Simulation summary

monoclinic HfSnS₂Se₂ [No. 6], freestanding sheet, 1L; rev-vdW-DF2 (remark: doubtful: it includes the strain energy of another functional's geometry); formation energy per atom: -0.85 eV/atom
monoclinic Ti₂GeSi₃ [No. 5]; vdW-DF-C09 (remark: doubtful: it includes the strain energy of another functional's geometry); formation energy per atom: -0.58 eV/atom